First-principles data

Compound & Symmetry & System & Method & Result \\
\hline
Hf3Nb2Mo3N8 & Pm & -1.5% uniaxial strain along [100] & PET-OMat-S (machine-learned potential) & energy relative to the unstrained cell 2.470 meV/atom; uniaxial stress, positive in tension -4.711 GPa \\
tetragonal WSi2 & - & -2.25% [100] uniaxial strain, lateral dimensions fixed & PET-OMAD-S (machine-learned potential) & energy relative to the unstrained cell 8.556 meV/atom; uniaxial stress, positive in tension -9.282 GPa \\
MnZrO3 & R-3 & -0.8% uniaxial strain along [1-100] & rigid-ion Morse (force field) & energy relative to the unstrained cell 0.488 meV/atom; uniaxial stress, positive in tension -1.527 GPa \\
GeSi3O8 & P2/m & biaxial ε∥ = +2%, (010) plane & rigid-ion Morse (force field) & energy relative to the unstrained cell 8.178 meV/atom; mean in-plane stress, positive in tension 7.242 GPa \\